{"compound": "Co2Fe2Ni intermetallic", "space_group": "I4mm", "method": "DFT (PBE)", "density [g/cm³]": 8.504, "mean distance to the nearest neighbour [Å]": 2.473, "lattice constant a [Å]": 2.487, "lattice constant c [Å]": 18.20, "mean distance from the Co site to its 14 nearest neighbours [Å]": 2.635}
{"compound": "wurtzite InP", "space_group": "P6_3mc", "method": "DFT (PBE)", "formation energy [eV/atom]": -0.25, "experiment": "InP (F-43m): formation enthalpy = -88.7 kJ/mol (298 K)"}
{"compound": "lead mercury selenide PbHgSe2", "space_group": "P-4m2", "system": "using the CdHgSe2 cell parameters", "method": "DFT (PBEsol)", "mean distance to the nearest neighbour [Å]": 2.591, "mean distance from the Pb site to its 4 nearest neighbours [Å]": 2.763}
{"compound": "zirconium titanium selenide ZrTiSe4", "system": "ultrathin sheet, strained +1% along both in-plane axes", "method": "DFT (PBEsol)", "work function [eV]": 5.36}